| compound | measured | method | calculated band gap [eV] |
|---|---|---|---|
| bixbyite Al2O3 | Al2O3 (α, R-3c): band gap = 8.8 eV (300 K) | GGA-PBEsol | 5.31 |